Computed values

Compound, Space group, System, Functional, Remark, Result
MoP, Pnma, -, DFT (LDA), -, density of states within about 0.2 eV of the Fermi energy 0.501 states/eV per atom; E − E(WC-type) 91.87 meV per atom
orthorhombic C1 Hf2 N1 Ti2, Cmmm, -, r²SCAN+SOC, -, formation energy from the elements -1.08 eV atom⁻¹
SiSn, P-6m2, at 3 GPa, B1WC, -, calculated bandgap energy 0.92 eV
cubic Hf1 In1 Ir1 Ru1, F4̄3m, -, WC, -, formation energy from the elements -0.60 eV atom⁻¹
rhombohedral ordered IrSbTe₀.₂₅Se₀.₇₅, R3, -, DFT-HSE06, -, formation energy from the elements -0.62 eV atom⁻¹
orthorhombic C2 Hf1 N2 V3, Pmmm, -, r²SCAN+SOC, -, density of states within about 0.2 eV of the Fermi energy 0.562 states/eV per atom
monoclinic ordered Ga₀.₄Al₀.₆Sb, Cm, -, DFT-PBEsol, -, ρ 4.759 g/cm^3; average distance from each atom to its closest neighbor 2.653 angstrom; lattice parameter along the a axis 14.40 angstrom; b-axis lattice constant 4.344 angstrom; c-axis lattice parameter 10.63 angstrom; angle between the a and c axes of the conventional cell 119.5 degrees
tetragonal Mg1 S2 Se1 Zn2, I4̄m2, -, DFT-PBEsol, -, calculated direct band gap 1.939 eV
cubic Fe1 Hf1 Ru1 Sc1, F4̄3m, -, DFT-r2SCAN, without LO-TO splitting, highest phonon wavenumber at q = 0 (without LO–TO splitting) 262 1/cm
tetragonal Au2 Ti1 Zn1, I4/mmm, on the lattice of TiPd2Zn, DFT-r2SCAN, -, density of states within about 0.2 eV of the Fermi energy 0.632 states/eV per atom; average Fermi velocity 3.546 10⁵ m/s; free-carrier plasma energy averaged over all directions 4.140 eV; free-carrier plasma energy in the ab plane 4.324 eV; c-axis unscreened plasma energy 3.746 eV; direction-averaged resistivity scaling figure of merit (ρ0λ) 12.46 10⁻¹⁶ Ω m²
trigonal Cd2 Hg1 Sn3 Te6, P3m1, -, DFT-r2SCAN, -, me* 0.14 m₀
tetragonal Al3 Co2 Ir1, P4/mmm, -, DFT-PBEsol, -, magnetic moment 0.04 μ_B/atom